Calculated properties

LAK on r2SCAN geometries run on InGaZnO₄ in a low-density amorphous state at 4.75 g/cm³, O atom (bonded to 3 In and 1 Ga at 1.97 to 2.31 Å), undefected host, quenched structure no. 7 (remark: such values missed their lab check; a learned potential made the glass) finished: ¹⁷O C_Q = 2.01 MHz